DFT results

BaGdO3 in R-3c was studied in r²SCAN, where its unscreened plasma energy of free electrons equals 3.04 eV, its lowest plasmon equals 2.31 eV, its width of clear window above plasmon equals 3.47 eV, its plasmonic quality −ε1/ε2 at 633 nm equals 1.0, its sunlight absorbed by an opaque piece equals 52 % and its daylight through a 10 nm film equals 93 %.